First-principles data

Hf(NMe2)4 adsorbed on Ge(110), with one H on each top Ge atom, associative (non-dissociative) adsorption at 0.74 nm⁻² by r2SCAN+rVV10 => net Bader charge on the adsorbate -0.01 e, vacuum level shift on adsorption -0.11 eV